Computed values

Formula	Space group	Case	Method	Remark	Substitution energy [eV]
TaAs	I4₁md	Ag-for-Ta substitution (Ag_Ta), sublattice concentration 1/18	HSE06	doubtful: it includes the strain energy of another functional's geometry	3.92
ZnCr₂SnO₆	R3	F-for-O substitution (F_O) (site 2 of 2), sublattice concentration 1/24	PBEsol	-	0.77
Zr₃S₃Se₂Te	P3m1	Sb-for-Zr substitution (Sb_Zr) (next to 6 S), sublattice concentration 1/12	rVV10	-	4.19
PtNiAl₂	I4̄m2	Fe-for-Pt substitution (Fe_Pt), sublattice concentration 1/9	r²SCAN	-	1.92
chalcopyrite AgInS₂	-	Zr-for-Ag substitution (Zr_Ag), sublattice concentration 1/10	MACE-MPA-0 (machine-learned potential)	-	-1.19
MgCdZn₂Se₄	Cm	As-for-Se substitution (As_Se) (next to 1 Cd, 1 Mg and 2 Zn), sublattice concentration 1/16	MACE-MPA-0 (machine-learned potential)	-	1.51
Cu2ZnAlSe4	I-42m	Sn substituting for Al, 1 in 4	r²SCAN	-	1.23
TiS	P6̄m2	Al-for-Ti substitution (Al_Ti), sublattice concentration 1/18	HSE06	-	3.00
Y₄SnBi₂	I4̄2d	Al-for-Sn substitution (Al_Sn), sublattice concentration 1/4	PBEsol	-	1.24
BaSn2F5I	Pmma	S substituting for F (site 3 of 3), 1 in 20	r²SCAN	-	4.90
LaPtSn₂	P2₁/m	Bi-for-Sn substitution (Bi_Sn) (site 1 of 3), sublattice concentration 1/16	N12	doubtful: it includes the strain energy of another functional's geometry	0.56
ordered Cd₀.₅Hg₀.₅Te	P3m1	Au-for-Hg substitution (Au_Hg) (site 2 of 2), sublattice concentration 1/8	AM05	doubtful: it includes the strain energy of another functional's geometry	0.68
SrBi₂O₆	P3̄1m	Ba-for-Sr substitution (Ba_Sr), sublattice concentration 1/6	PBEsol	-	0.11
Fe₃Al₂Si₃	P1̄	S-for-Si substitution (S_Si) (11-fold site), sublattice concentration 1/12	PBEsol	-	1.41
Hf₂ZnC	P6₃/mmc	Si-for-C substitution (Si_C), sublattice concentration 1/8	MACE-MPA-0 (machine-learned potential)	-	2.92
In4PAsSb2	I-42m	Sn substituting for In, 1 in 16	r2SCAN+rVV10	doubtful	0.62